Simulation summary

TiGeO$_4$ (Cmmm), superlattice with a 1 + 1 repeat | HSE06 | V/N 10 Å3/atom
ordered Mo$_{0.5}$W$_{0.5}$B$_2$ (R$\bar{3}$m), superlattice with a 2 + 2 repeat | PBEsol | formation energy -0.4 eV atom⁻¹